Task: estimate the G0W0@ωB97X-D3(BJ)//ωB97X-D3(BJ) result for gaseous pyrrolidine.
Answer: ionization energy of occupied level 1, counted from the highest, degenerate levels grouped 9.1 eV, ionization energy of occupied level 2, counted from the highest, degenerate levels grouped 11.8 eV, ionization energy of occupied level 3, counted from the highest, degenerate levels grouped 12.3 eV, ionization energy of occupied level 4, counted from the highest, degenerate levels grouped 12.7 eV, ionization energy of occupied level 5, counted from the highest, degenerate levels grouped 13.1 eV and ionization energy of occupied level 6, counted from the highest, degenerate levels grouped 14.9 eV

Q: What does LDA on r2SCAN+rVV10 geometries give for a slab model of the orthorhombic Pca21 HfO2 (111) surface (free-standing, 3 cation layers) (P_s along c, 1×2 surface mesh, O²⁻ added to and removed from the positive and negative faces respectively, 1 each per 90 Å² cell) (remark: not checked against measurements)?
A: The energy change relative to the bare film per pair of surface charges added (negative = favorable) is -0.212 eV and the vacuum level of the positively polarized surface relative to the negatively polarized surface is 0.16 eV.

Q: What does HSE06 give for S in an interstitial position (S_i) in bixbyite scandium sesquioxide (ground-state configuration along the migration path) (remark: a rival form or path lies close; not checked against measurements)?
A: The lowest principal value of the defect elastic dipole, q = +2, Fermi energy at the valence-band maximum (expansion positive) is 14.7 eV, the middle eigenvalue of the elastic dipole tensor, charge state +2, E_F at the valence band maximum (positive for lattice expansion) is 17.5 eV and the largest principal value of the elastic dipole tensor in charge state +2 with the Fermi level at the VBM (positive for lattice expansion) is 21.7 eV.

Q: What does rev-vdW-DF2 give for SiH3Cl on tetragonal WSi2(112), Si-terminated, precovered with N(CH3)2 (4.0 nm⁻²) (1.24 nm² surface supercell) (remark: this method missed its lab check on clean surfaces)?
A: The adsorption energy (negative values indicate binding) is -0.31 eV and the coverage-induced change in adsorption energy from the clean surface (positive if weaker) is 0.03 eV.